DFT results

r2SCAN gives Lu6Zn23 (space group Fm-3m, no. 225) a magnetic moment per atom of 0.00 μB/atom. r2SCAN+rVV10 predicts that HgCd2SeS2 (space group Cmc2_1, no. 36) has an a-axis lattice thermal conductivity at 300 K (r2SCAN, phonon BTE) of 0.85 W m-1 K-1, a lattice thermal cond. κ_latt ∥ b (T = 300 K, r2SCAN, Boltzmann eq.) of 0.95 W m-1 K-1, a lattice thermal conductivity along the c axis at 300 K (BTE, r2SCAN) of 1.15 W m-1 K-1, a κ-weighted median phonon MFP (r2SCAN, BTE, 300 K) of 9.0 nm, an isotropic average of the lattice thermal conductivity tensor at 300 K without isotopic disorder (phonon Boltzmann equation, r2SCAN meta-GGA) of 0.99 W m-1 K-1 and a proportion of heat-carrying phonon scattering due to four-phonon interactions in an r2SCAN BTE calculation at 300 K of 33.2 %. strained cells' levels (r2SCAN, without spin-orbit coupling) gives BaAgTeF (space group P4/nmm, no. 129) a deformation potential constant for holes of 1.8 eV. r2SCAN with independent particles and HSE06's gap, where absorption reaches 1 per μm predicts that SbTeI (space group C2/m, no. 12) (remark: by direct transitions alone, 0.42 eV above the indirect gap) has a photon energy at α = 1 × 10⁴ cm⁻¹ of 1.61 eV. r2SCAN gives the (11-26) facet of Li3BiS3 (space group R-3, no. 148) an E_surf of 0.40 J/m2. r2SCAN gives La3RhPd (space group P21/c) a magnetic moment per atom of 0.00 μB/atom. PBEsol gives MnP-type CrP (space group Pnma, no. 62) a mass density of 5.87 g/cm³, an energy above the lowest-energy combination of other phases of -67 meV/atom and a D(EF) of 0.72 per eV per atom. Experiment gives CrP (Pnma) a density of 5.46 g/cm³ (MnP type, powder, direct density measurement). DD-r2SCANH with spin-orbit coupling gives orthorhombic ZnSiN2 a computed band gap of 5.57 eV. r2SCAN predicts that Ca2Ag5 (space group Ibam, no. 72) has a width of the photon-energy interval showing hyperbolic behaviour of 0.00 eV, a C*ab of 9, a lightness L* of 90, an a* of -1, a CIE b* of 9 and a plasma energy (minimum over polarisation directions) of 4.19 eV. r2SCAN, from the optical spectrum predicts that PaZrTc2 (space group P21/m) has an ωp,intra of 2.98 eV. r2SCAN+rVV10, with independent particles predicts that Y4Cu2AuSb8 (space group P-4m2) has an extinction coefficient κ of the film at a wavelength of 365 nm of 2.93 and a film refractive index at 365 nm of 2.48. r2SCAN+rVV10 gives SmCrS3 (space group Pnma, no. 62) (remark: 4f moments left out) a magnetic moment per atom of 0.00 μB/atom. Boltzmann equation in r2SCAN+rVV10, with As's mass set to 127.6 gives CuGa2AsTe2 (space group I-4m2, no. 119) (temperature: 300, mass of: As, mass: 127.6) a wave-like tunneling fraction of the lattice thermal conductivity at 300 K from the Boltzmann transport equation in r2SCAN with the mass of one element altered of 0.54 %, a 4-phonon to total scattering rate ratio τ_4ph⁻¹/τ_tot⁻¹ for heat-carrying modes with one element's mass rescaled (phonon BTE, r2SCAN, 300 K) of 16.6 %, a κ-weighted median phonon MFP at 300 K with mass substitution on one element (Boltzmann transport, r2SCAN meta-GGA) of 205.6 nm, a lattice thermal conductivity along the a axis at 300 K from the Boltzmann transport equation in r2SCAN with the atomic mass of one element changed of 18.71 W m-1 K-1, a b-direction κph at 300 K from the Peierls–Boltzmann equation at the r²SCAN level, with one element assigned a different atomic mass of 18.71 W m-1 K-1 and a phonon thermal conductivity in the c direction at 300 K from the BTE with r2SCAN force constants and one element assigned a different mass of 12.21 W m-1 K-1. r2SCAN gives Nb2VB6 (space group P6/mmm, no. 191) a shear modulus μ of 224 GPa and a Young's modulus E of 536 GPa. r2SCAN predicts that TaBSe (space group R-3m, no. 166) has a mass density of 9.62 g/cm³, an energy above the lowest-energy combination of other phases of -25 meV/atom, a cohesive energy of the solid of 6.43 eV per atom and a D(EF) of 0.16 per eV per atom. perturbation theory (r2SCAN) gives Li2CaGeO4 (space group I-42m, no. 121) a high-frequency dielectric constant ε∞ used in the AMSET calculation of 3.1.